Calculated properties

formula, symmetry, functional, remark, net spin moment [μ_B/atom]
BiAuOBr2, Cmme, r²SCAN+rVV10, -, 0.00
Ba2AgO2Cl, P63/mmc, r²SCAN+rVV10, -, 0.00
PbMgF6, Fm-3m, r2SCAN, -, 0.00
Rb2NiF6, Fm-3m, r2SCAN, -, 0.00
NaTaS3, C2/m, r2SCAN, -, 0.00
NdSeS, Immm, r²SCAN+rVV10, 4f moments left out, 0.00
Ta5NiP2, Ima2, r2SCAN, -, 0.00
scandium oxychloride (ScOCl), Pmmn, HSE06+D3, -, 0.00
UCo, I213, PBE, -, 0.00
K3Cu3PN, R3m, HSEsol, -, 0.00
Pb3Bi2Te6, R-3m, rev-vdW-DF2, -, 0.00
KH4IF4, Amm2, r2SCAN, -, 0.00